Formula & Space group & System & Method & Result \\
\hline
dysprosium ruthenium silicide (DyRuSi) & #62 & Mössbauer hyperfine parameters of 99Ru & r2SCAN meta-GGA & isomer shift (IS) at the Ru site relative to Ru metal -0.23 mm/s; ruthenium nuclear quadrupole coupling e²Qq 0.56 mm/s; EFG tensor eigenvalue V$_{zz}$ for Ru 7.19 ×10²¹ V/m²; EFG asymmetry parameter η at the Ru site 0.15 \\
iron ruthenium antimonide (FeRuSb$_4$) & #10 & Mössbauer hyperfine parameters of 99Ru & r2SCAN meta-GGA & isomer shift (IS) at the Ru site relative to Ru metal -0.57 mm/s; ruthenium nuclear quadrupole coupling e²Qq 1.01 mm/s; EFG tensor eigenvalue V$_{zz}$ for Ru 13.1 ×10²¹ V/m²; EFG asymmetry parameter η at the Ru site 0.76 \\
calcium ruthenium oxide (Ca$_3$RuO$_6$) & #14 & Mössbauer hyperfine parameters of 99Ru & r2SCAN meta-GGA & isomer shift (IS) at the Ru site relative to Ru metal 0.33 mm/s; ruthenium nuclear quadrupole coupling e²Qq -0.56 mm/s; EFG tensor eigenvalue V$_{zz}$ for Ru -7.29 ×10²¹ V/m²; EFG asymmetry parameter η at the Ru site 0.32 \\
intermetallic La$_2$RuCuZn & #11 & Mössbauer hyperfine parameters of 99Ru & r2SCAN meta-GGA & isomer shift (IS) at the Ru site relative to Ru metal 0.02 mm/s; ruthenium nuclear quadrupole coupling e²Qq -1.06 mm/s; EFG tensor eigenvalue V$_{zz}$ for Ru -13.7 ×10²¹ V/m²; EFG asymmetry parameter η at the Ru site 0.10 \\
Br2 I1 Ru1 & #38 & Mössbauer hyperfine parameters of 99Ru & r2SCAN+rVV10 & isomer shift (IS) at the Ru site relative to Ru metal -0.67 mm/s; ruthenium nuclear quadrupole coupling e²Qq 1.10 mm/s; EFG tensor eigenvalue V$_{zz}$ for Ru 14.2 ×10²¹ V/m²; EFG asymmetry parameter η at the Ru site 0.13 \\
intermetallic Ti$_2$MoRu & #123 & Mössbauer hyperfine parameters of 99Ru & r2SCAN meta-GGA & isomer shift (IS) at the Ru site relative to Ru metal 0.06 mm/s; ruthenium nuclear quadrupole coupling e²Qq 0.24 mm/s; EFG tensor eigenvalue V$_{zz}$ for Ru 3.05 ×10²¹ V/m²; EFG asymmetry parameter η at the Ru site 0.00 \\
intermetallic Sc$_6$RuPt$_5$ & #65 & Mössbauer hyperfine parameters of 99Ru & r2SCAN meta-GGA & isomer shift (IS) at the Ru site relative to Ru metal -0.14 mm/s \\
hollandite-type KRu$_4$O$_8$ & - & Mössbauer hyperfine parameters of 99Ru & r2SCAN meta-GGA & isomer shift (IS) at the Ru site relative to Ru metal -0.33 mm/s; ruthenium nuclear quadrupole coupling e²Qq 0.73 mm/s; EFG tensor eigenvalue V$_{zz}$ for Ru 9.41 ×10²¹ V/m²; EFG asymmetry parameter η at the Ru site 0.64 \\
intermetallic La$_6$RuAg$_2$ & #14 & Mössbauer hyperfine parameters of 99Ru & r2SCAN meta-GGA & isomer shift (IS) at the Ru site relative to Ru metal 0.12 mm/s; ruthenium nuclear quadrupole coupling e²Qq 1.03 mm/s; EFG tensor eigenvalue V$_{zz}$ for Ru 13.3 ×10²¹ V/m²; EFG asymmetry parameter η at the Ru site 0.94 \\
rhodium ruthenium oxide (Rh$_2$RuO$_6$) & #136 & Mössbauer hyperfine parameters of 99Ru & r2SCAN meta-GGA & isomer shift (IS) at the Ru site relative to Ru metal -0.06 mm/s; ruthenium nuclear quadrupole coupling e²Qq 1.21 mm/s; EFG tensor eigenvalue V$_{zz}$ for Ru 15.6 ×10²¹ V/m²; EFG asymmetry parameter η at the Ru site 0.97 \\
intermetallic Nb$_4$Ru$_4$Ir & #139 & Mössbauer hyperfine parameters of 99Ru & r2SCAN meta-GGA & isomer shift (IS) at the Ru site relative to Ru metal 0.01 mm/s; ruthenium nuclear quadrupole coupling e²Qq -0.21 mm/s; EFG tensor eigenvalue V$_{zz}$ for Ru -2.73 ×10²¹ V/m²; EFG asymmetry parameter η at the Ru site 0.71 \\
Sc3NiRu2Ga3 & P-62m & 99Ru Mössbauer spectrum & r2SCAN meta-GGA & isomer shift (IS) at the Ru site relative to Ru metal -0.04 mm/s; ruthenium nuclear quadrupole coupling e²Qq 0.38 mm/s; EFG tensor eigenvalue V$_{zz}$ for Ru 4.94 ×10²¹ V/m²; EFG asymmetry parameter η at the Ru site 0.00 \\
barium manganese ruthenium oxide (Ba$_4$MnRuO$_8$) & #65 & Mössbauer hyperfine parameters of 99Ru & r2SCAN meta-GGA & isomer shift (IS) at the Ru site relative to Ru metal 0.00 mm/s; ruthenium nuclear quadrupole coupling e²Qq -0.08 mm/s; EFG tensor eigenvalue V$_{zz}$ for Ru -1.01 ×10²¹ V/m²; EFG asymmetry parameter η at the Ru site 0.09 \\
intermetallic ScRu$_2$Sn & #225 & Mössbauer hyperfine parameters of 99Ru & r2SCAN meta-GGA & isomer shift (IS) at the Ru site relative to Ru metal -0.58 mm/s; ruthenium nuclear quadrupole coupling e²Qq 0.00 mm/s \\
intermetallic Y$_3$Ru$_2$Ga$_9$ & #71 & Mössbauer hyperfine parameters of 99Ru & r2SCAN meta-GGA & isomer shift (IS) at the Ru site relative to Ru metal -0.57 mm/s; ruthenium nuclear quadrupole coupling e²Qq -0.17 mm/s; EFG tensor eigenvalue V$_{zz}$ for Ru -2.18 ×10²¹ V/m²; EFG asymmetry parameter η at the Ru site 0.13 \\
intermetallic Sc$_2$Mn$_3$Ru & #12 & Mössbauer hyperfine parameters of 99Ru & r2SCAN meta-GGA & isomer shift (IS) at the Ru site relative to Ru metal 0.08 mm/s; ruthenium nuclear quadrupole coupling e²Qq -0.45 mm/s; EFG tensor eigenvalue V$_{zz}$ for Ru -5.86 ×10²¹ V/m²; EFG asymmetry parameter η at the Ru site 0.79 \\